Computed values

FrNaPo [P4/nmm] by r2SCAN+rVV10 => mean Bader basin volume (Fr) 49.0 Å³, mean Bader basin volume (Na) 11.1 Å³, mean Bader basin volume (Po) 68.4 Å³
Ba₂IrZnN [P4/mmm] by r2SCAN+rVV10 => mean Bader basin volume (Ba) 26.7 Å³, mean Bader basin volume (Ir) 28.5 Å³, mean Bader basin volume (Zn) 30.6 Å³, mean Bader basin volume (N) 12.2 Å³
SrZn₇Al₅ [Imm2] by r2SCAN => mean Bader basin volume (Sr) 18.0 Å³, mean Bader basin volume (Zn) 18.4 Å³, mean Bader basin volume (Al) 14.8 Å³
CoNiP [F4̄3m] by r2SCAN => mean Bader basin volume (Co) 10.6 Å³, mean Bader basin volume (Ni) 10.7 Å³, mean Bader basin volume (P) 13.1 Å³
Cs₂KRuOF₅ [I4mm] by r2SCAN => mean Bader basin volume (Cs) 33.8 Å³, mean Bader basin volume (K) 17.9 Å³, mean Bader basin volume (Ru) 11.0 Å³, mean Bader basin volume (O) 16.1 Å³, mean Bader basin volume (F) 15.0 Å³
Ba3PtS2 [Immm] by r2SCAN+rVV10 => mean Bader basin volume (Ba) 27.2 Å³, mean Bader basin volume (Pt) 39.7 Å³, mean Bader basin volume (S) 36.5 Å³
GePN3 [P21] by r2SCAN => mean Bader basin volume (Ge) 8.5 Å³, mean Bader basin volume (P) 3.5 Å³, mean Bader basin volume (N) 15.9 Å³
C₁₄H₁₂ClNO [Pc] by r2SCAN+rVV10 => mean Bader basin volume (C) 10.0 Å³, mean Bader basin volume (H) 6.0 Å³, mean Bader basin volume (O) 16.9 Å³, mean Bader basin volume (N) 15.3 Å³, mean Bader basin volume (Cl) 31.4 Å³
RbNdP₄O₁₂ (rubidium neodymium tetraphosphate) [P2₁/c] by r2SCAN => mean Bader basin volume (Rb) 27.3 Å³, mean Bader basin volume (Nd) 15.9 Å³, mean Bader basin volume (P) 2.9 Å³, mean Bader basin volume (O) 16.1 Å³
BaPdCuSn2 [I-4m2] by r2SCAN => mean Bader basin volume (Ba) 27.0 Å³, mean Bader basin volume (Pd) 23.6 Å³, mean Bader basin volume (Cu) 18.4 Å³, mean Bader basin volume (Sn) 27.2 Å³
Ti₅VSb₂ [P4̄m2] by r2SCAN => mean Bader basin volume (Ti) 13.4 Å³, mean Bader basin volume (V) 15.9 Å³, mean Bader basin volume (Sb) 27.8 Å³
Sr₂Rh₄Sn₃ [Cmce] by r2SCAN => mean Bader basin volume (Sr) 17.7 Å³, mean Bader basin volume (Rh) 22.1 Å³, mean Bader basin volume (Sn) 20.9 Å³
K₂Ti₄O₉ (potassium tetratitanate) [C2/m] by r2SCAN => mean Bader basin volume (K) 19.2 Å³, mean Bader basin volume (Ti) 7.1 Å³, mean Bader basin volume (O) 14.5 Å³
Hf₂CuGa₃ [R3̄m] by r2SCAN => mean Bader basin volume (Hf) 16.1 Å³, mean Bader basin volume (Cu) 14.6 Å³, mean Bader basin volume (Ga) 16.4 Å³
MgMnSc4S8 [R3m] by r2SCAN => mean Bader basin volume (Mg) 6.5 Å³, mean Bader basin volume (Mn) 11.5 Å³, mean Bader basin volume (Sc) 10.6 Å³, mean Bader basin volume (S) 30.4 Å³
LaAuAl₄ [Cmcm] by r2SCAN => mean Bader basin volume (La) 22.6 Å³, mean Bader basin volume (Au) 34.8 Å³, mean Bader basin volume (Al) 15.6 Å³
Cs2RbInO3 [C2/m] by r2SCAN+rVV10 => mean Bader basin volume (Cs) 34.0 Å³, mean Bader basin volume (Rb) 25.2 Å³, mean Bader basin volume (In) 16.0 Å³, mean Bader basin volume (O) 18.4 Å³
Ca₂Rh₆B [Fm3̄m] by r2SCAN => mean Bader basin volume (Ca) 10.9 Å³, mean Bader basin volume (Rh) 17.8 Å³, mean Bader basin volume (B) 6.4 Å³
PrNiGe [Pnma] by r2SCAN => mean Bader basin volume (Pr) 20.1 Å³, mean Bader basin volume (Ni) 16.5 Å³, mean Bader basin volume (Ge) 21.6 Å³
CaCoGa3 [I4mm] by r2SCAN => mean Bader basin volume (Ca) 13.8 Å³, mean Bader basin volume (Co) 17.1 Å³, mean Bader basin volume (Ga) 19.8 Å³
Ce4OS6 [P63mc] by r2SCAN => mean Bader basin volume (Ce) 18.3 Å³, mean Bader basin volume (O) 12.3 Å³, mean Bader basin volume (S) 26.2 Å³
CsNa(SH)2 [I4/m] by r2SCAN => mean Bader basin volume (Cs) 38.5 Å³, mean Bader basin volume (Na) 10.6 Å³, mean Bader basin volume (H) 7.8 Å³, mean Bader basin volume (S) 37.9 Å³
NiPtO₂ [R3̄m] by r2SCAN+U => mean Bader basin volume (Ni) 7.5 Å³, mean Bader basin volume (Pt) 16.6 Å³, mean Bader basin volume (O) 9.6 Å³
ScMgTi [P4/nmm] by r2SCAN => mean Bader basin volume (Sc) 16.1 Å³, mean Bader basin volume (Mg) 24.2 Å³, mean Bader basin volume (Ti) 24.1 Å³